Crystal; Symmetry; Functional; Computed band gap [eV]
RbK3Cu4O4; Imm2, No. 44; hybrid DFT (HSE06); 2.5
ZrSnSe2Te2; C2/m, No. 12; DFT (PBEsol); 0.0
LaCoAl; C2/m; AM05; 0.0
Hf2Zr2CN3; P4mm, No. 99; revTPSS; 0.0